At the r²SCAN+rVV10 level, one Ru atom on substrate-free monolayer 1H-MoTe2 with an isolated O_Te point defect in the top Te sublayer (landing site when arriving from above) (remark: this method missed its lab check) shows an out-of-plane position relative to the sheet center plane of 1.16 Å.
At the scalar-relativistic MP2 level, the isolated neutral Mg–Sb diatomic system (energy: CM frame, scattering: classical, potential: repulsive part, state: lowest found) (remark: not checked against measurements; less sure, as one determinant describes the pair poorly; the basis may hold a barely bound electron too tightly) shows a diffusion cross-section Q⁽¹⁾ at E = 3000 eV of 0.538 Å².
According to rev-vdW-DF2//r²SCAN+rVV10, BuPO3H2 adsorbed on Si(100)-(2×1), with one Cl on each dimer atom (coverage 0.42 per nm², reacted: 1 of its O on 1 Si, Cl came loose from the slab, and in the surface 1 Si-Cl bond opened) (remark: not checked against measurements; other products may be lower) has a reactive chemisorption energy, gas-phase reference (negative = exothermic) of -0.80 eV.
According to ωB97M-V//ωB97X-D3(BJ), F⁻ formation from gaseous CFI by electron-induced ion-pair dissociation, leaving CI⁺ (remark: not checked against measurements; unsure, as CCSD(T) disagrees) has a 0 K thermochemical limit for the reaction of 10.25 eV.
At the r²SCAN+rVV10 level, the reaction HF(g) → HF(surface, split or whole) on α-Al2O3(0001) bearing 15.3 bridging OH groups per nm², after uptake of 2.9 HF per nm² (in-plane supercell area: 1.37 nm2) (remark: not checked against measurements; a rebuilt layer, which a real surface needn't reach) shows a mean ΔE_rxn from zero up to this coverage of -1.36 eV and a mean energy of reaction for raising the coverage from 1.5 per nm² to this value of -1.36 eV.
At the HSE06 level, a Mg-on-Al substitution (MgAl) in rhombohedral lanthanum aluminate (R-3c, rhombohedral) (ground-state structure at each charge state q) (remark: rough, as the host's stress is far from linear; not checked against measurements) shows a V_rel (q = -1, EF = VBM) of 7.4 Å³, a relaxation volume at charge -1, Fermi level at the bottom of the conduction band of 8.8 Å³, a formation energy shift per percent of tensile biaxial (001) strain, q = -1, at EF = EV of -152 meV/% and a strain sensitivity of the charged-state formation energy at the VBM, q = -1, uniaxial tensile stress along [100], signed per unit tensile strain of -34 meV/%.
At the PBEsol level, S-doped rutile TiO2 (1 S replacing O in 8 formula units) (stress-free, space group Cm) (remark: not checked against measurements) shows a lowest zone-centre optical mode frequency (24-atom cell, LO–TO splitting neglected) of 76 cm-1 and a highest long-wavelength optical phonon frequency (24-atom cell, no longitudinal-transverse splitting) of 782 cm-1.
According to ωB97M-V with measured sublimation enthalpies, the reaction Ru(EtCp)2(g) + 4 HCHO(g) → Ru(s) + 7 C2H2(g) + 4 CO(g) + 6 H2(g) (remark: this method missed its lab check) has an enthalpy of reaction at 298 K of 15.99 eV.
At the ωB97M-V//ωB97X-D3(BJ) level, gaseous Fe(CO)(NO)2 (name: carbonyldinitrosyliron) (remark: spin-contaminated) shows a N 2p character of the orbital vacated on vertical ionization of 47 %, an O 2p character of the orbital vacated on vertical ionization of 31 %, a Fe 3d character of the orbital vacated on vertical ionization of 12 %, a C 2p character of the orbital vacated on vertical ionization of 6 %, a portion of the vertically ionised orbital falling outside the shells occupied in the free atoms of 4 % and an RMS radius of the vertically ionized orbital of 2.2 Å.
According to rev-vdW-DF2, the band of the antisymmetric deformation of CH3 bonded to N (mixed with the antisymmetric deformation of CH3 bonded to C; scissor of CH2 bonded to C and N; 7 modes per cell) at the reacting site after the step O-H* + Hf(NEtMe)4 → O-Hf(NEtMe)3* + HNEtMe on α-cristobalite SiO2(101) with 4.9 single silanols per nm² (1.6 nm² cell) (remark: not checked against measurements; the product may have lower forms) has an absolute IR intensity A per cell (E-field perpendicular to the surface) of 8.0 km/mol.
According to ωB97M-V//ωB97X-D3(BJ), the gas-phase reaction e + Ni(CO)(N2) → N2⁺ + Ni(CO) + 2e (remark: not checked against measurements) has a 0 K thermochemical limit for the reaction of 16.98 eV.
At the r²SCAN+rVV10 level, lithium- and gallium-codoped wurtzite ZnO, with 25% and 25% of cation sites occupied, respectively (no applied stress, one SQS realization with cell contents Zn24Li12Ga12O48) shows an effective coordination number of Zn of 3.8, an average first-shell bond length of Zn of 1.956 Å, an effective coordination number of Li of 3.8, an average first-shell bond length of Li of 1.942 Å, an effective coordination number of Ga of 3.8 and an average first-shell bond length of Ga of 1.853 Å.
According to LAK on r²SCAN geometries, a Zn atom (neighbours O at 1.89, 1.89 and 1.92 Å; H at 1.77 Å; nearest metal Zn at 2.79 Å; 1.77 Å from the defect) at interstitial H (charge 0; as H on metal; nearest metals Zn at 1.8 Å, Zn at 1.8 Å, Zn at 1.8 Å, In at 2.9 Å and Zn at 3.3 Å) in amorphous oxide with a metal composition of In:Ga:Zn = 5:1:6 (remark: a learned potential made the glass; the structure isn't a minimum in HSE06; this form is never the stable one in HSE06) has a s-orbital spin population in the atom's PAW sphere of -0.005 electrons, an atomic p spin population (PAW sphere) of 0.010 electrons and a d contribution to the atomic spin moment inside the PAW sphere of 0.045 electrons.
At the r²SCAN + one-dimensional multiphonon theory with HSE06 coupling level, a Cu-on-Si substitution (CuSi) in 4H-silicon carbide (P6_3mc, hexagonal) (at a hexagonal (h) Si lattice site, total spin moment 3 μB in the 0 charge state and 2 μB in the -1 charge state) (remark: other routes probably dominate; such values missed their lab check badly, and real capture can be far faster) shows a direct multiphonon hole capture cross-section at 300 K, charge state -1 of 3.1e-20 cm².
According to r2SCAN, a Ga atom (neighbours O at 1.83, 1.84 and 1.86 Å; H at 1.59 Å; nearest metal Zn at 2.91 Å; 1.59 Å from the defect) at an O vacancy holding one H (charge -1; as H on metal; the missing O was bonded to 1 In, 1 Ga and 1 Zn; nearest metals Ga at 1.8 Å, Zn at 2.1 Å, In at 2.6 Å, Zn at 2.7 Å and Zn at 3.3 Å) in amorphous InGaZnO4 (remark: such values missed their lab check; a learned potential made the glass; it may ionize in a larger cell; metals trap two of the electrons, and in HSE06 such forms are almost never as stable as charge +1; includes a lasting rearrangement of the glass) has a ⁷¹Ga quadrupole coupling constant (C_Q) of -12.2 MHz and a quadrupolar asymmetry parameter ηQ of 0.73.
According to r²SCAN+rVV10, a Si dangling bond (backed by three Si, a centre of the Pb family) near the interface of SiO2 on Si0.75Ge0.25(110) with the in-plane lattice parameter of the Si0.75Ge0.25 fixed to that of Si (0.9 Å into the Si0.75Ge0.25 from interface 1, total charge 0, reaction: Si• + HCl → Si-Cl + H) (remark: one path at one site in one model; the released atom ends up bonded, not free; not checked against measurements) has a forward energy barrier of 0.18 eV.
At the LDA on r²SCAN+rVV10 geometries level, paired Y_Zr and V_O at the 180° DW on (010) in o-ZrO2 (Pca2_1) (same sign of tetragonal distortion in both domains, no polar-layer offset, defect of charge +1 at fractional coordinates (0, 0, 0) and (-0.25, -0.25, 0.25) of the paraelectric parent, 3-coordinated oxygen site, wall area 54 Å² per defect) (remark: not checked against measurements; uncorrected for its images' field, which can attract the wall) shows a magnitude of the energy change of the defect from one domain to the other of 0.014 eV.
According to HSE06 on r²SCAN+rVV10 geometries, an AbC AcB-stacked antiparallel heterobilayer of PtSe2 on HfS2 (stacking listed bottom to top, anions in uppercase, layers strained to a common in-plane lattice constant) (remark: not checked against measurements) has a calculated bandgap energy of 1.08 eV.
At the r²SCAN-D4//ωB97X-D3(BJ) level, the gas-phase dissociative ionization e⁻ + GeH3(OH) → GeH2(OH)⁺ + H + 2 e⁻ (remark: not checked against measurements) shows a 0 K thermochemical limit for the reaction of 11.02 eV.
At the PBE0-D3(BJ)//ωB97X-D3(BJ) level, the process FeF2(CO)4(g) + e⁻ → FeF(CO)4(g) + F⁺(g) + 2e⁻ (remark: not checked against measurements; the double hybrid and the other functionals disagree; a ground state's spin is unsure) shows a 0 K thermochemical limit for the reaction of 20.52 eV.
At the r²SCAN+rVV10 level, tetragonal (P42/nmc) HfO2 with Zr on 25% of the cation sites, with the dopants filling adjacent cation planes in turn, normal to the polar phase's c axis (stress-free, Hf24Zr8O64 cell) shows an effective coordination number of Zr of 6.8, an average first-shell bond length of Zr of 2.158 Å, an effective coordination number of Hf of 6.6, an average first-shell bond length of Hf of 2.139 Å, an effective coordination number of O of 3.3 and an average first-shell bond length of O of 2.144 Å.
According to HSE06 on r²SCAN geometries, an O atom (bonded to 2 In and 1 Ga; 3.18 Å from the defect) at an O vacancy holding one H (charge +1; as H on metal; the missing O was bonded to 4 In; nearest metals In at 2.1 Å, In at 2.2 Å, In at 2.3 Å, Ga at 3.3 Å and In at 3.6 Å) in amorphous In-Ga oxide (In:Ga = 1:2) (remark: such values missed their lab check; a learned potential made the glass) has a ¹⁷O quadrupole coupling C_Q (eQV_zz/h) of 5.23 MHz.
At the PBEsol ΔSCF on r²SCAN+rVV10 geometries level, a surface Hf atom (bonded to 6 O, and to O of the adsorbate; 1.6 Å below the adsorbate-free surface's top heavy atom; one of 2 alike) beside the adsorbed product of the step O-H* + Si(OEt)4 → O-Si(OEt)3* + EtOH on hydroxylated monoclinic HfO2(-111) surface (2.3 terminal OH/nm², 2.3 bridging OH/nm²) (at a coverage of 0.76/nm²) (remark: its lab check passed, but had no case like this; the product may have lower forms; less sure for a transition metal in a compound) shows a Hf 4f7/2 core-level shift with respect to the substrate line of 0.17 eV.
At the r²SCAN+rVV10 level, a C atom (bonded to 3 H and C; one of 2 alike) of intact adsorbed acetone on clean (111) surface of copper (at a coverage of 1.14/nm²) shows a minimum bond distance r_min(C–H) of 1.09 Å, a distance from C to its farthest bonded H neighbor of 1.10 Å, a C-C bond distance of 1.49 Å and a vertical distance above the highest heavy atom of the adsorbate-free surface of 3.1 Å.